Calculated properties

When NaMnP [P4/nmm, No. 129] is calculated with r2SCAN, averaged at 300 K, the mean hole mass is 0.82 mₑ.

We ran r2SCAN, averaged at 300 K on inverse spinel MgGa₂O₄ [Imma, No. 74] and found that its mean hole mass is 1.85 mₑ.

When CdZnGe₂P₄ [I-4, No. 82] is calculated with a calculation of effective masses (r2SCAN on HSE06's structure, without spin-orbit coupling), the mean hole mass is 0.45 mₑ, the density-of-states mass of the electrons is 0.45 mₑ, the electron mass in the lightest direction is 0.25 mₑ, the electron mass in the heaviest direction is 0.28 mₑ, the electrons' distance to the next band at their edge is 0.41 eV and the density-of-states mass of the holes is 0.64 mₑ.

When InSb₂Se₄Br [C2/m, No. 12] is calculated with r2SCAN+rVV10, averaged at 300 K, the mean hole mass is 0.80 mₑ.

When Bi3O2S2Cl [I4mm] is calculated with r2SCAN+D4, averaged at 300 K, the mean hole mass is 0.15 mₑ.

When defect chalcopyrite CdAl2S4 [I-4] is calculated with a calculation of effective masses (r2SCAN on HSE06's structure, without spin-orbit coupling), the mean hole mass is 2.89 mₑ, the density-of-states mass of the electrons is 0.29 mₑ, the electron mass in the lightest direction is 0.27 mₑ, the electron mass in the heaviest direction is 0.38 mₑ, the electrons' distance to the next band at their edge is 0.60 eV and the density-of-states mass of the holes is 8.47 mₑ.

When Mg₄ScPS₄ [Pm, No. 6] is calculated with r2SCAN, averaged at 300 K, the mean hole mass is 0.44 mₑ.

We ran a calculation of effective masses (r2SCAN on HSE06+D3's structure, without spin-orbit coupling) on NaGaSe2 [I4/mcm] and found that its mean hole mass is 0.64 mₑ, its density-of-states mass of the electrons is 0.34 mₑ, its electron mass in the lightest direction is 0.28 mₑ, its electron mass in the heaviest direction is 0.39 mₑ, its electrons' distance to the next band at their edge is 2.38 eV and its density-of-states mass of the holes is 1.85 mₑ.

We ran a calculation of effective masses (r2SCAN on HSE06's structure, without spin-orbit coupling) on Zn₂As₃Br [C2/c, No. 15] and found that its mean hole mass is 0.72 mₑ, its density-of-states mass of the electrons is 0.50 mₑ, its electron mass in the lightest direction is 0.23 mₑ, its electron mass in the heaviest direction is 0.48 mₑ, its electrons' distance to the next band at their edge is 1.01 eV and its density-of-states mass of the holes is 1.13 mₑ.

We ran a calculation of effective masses (r2SCAN on HSE06's structure, without spin-orbit coupling) on Li₈GeO₆ [Cm, No. 8] and found that its mean hole mass is 5.96 mₑ, its density-of-states mass of the electrons is 0.60 mₑ, its electron mass in the lightest direction is 0.55 mₑ, its electron mass in the heaviest direction is 0.67 mₑ, its electrons' distance to the next band at their edge is 3.25 eV and its density-of-states mass of the holes is 11.06 mₑ.

When ordered Hg₀.₅Zn₀.₅I₂ [C2/c, No. 15] is calculated with r2SCAN, averaged at 300 K, the mean hole mass is 1.60 mₑ.

When HgScI₅ [I-4, No. 82] is calculated with r2SCAN+rVV10, averaged at 300 K, the mean hole mass is 1.10 mₑ.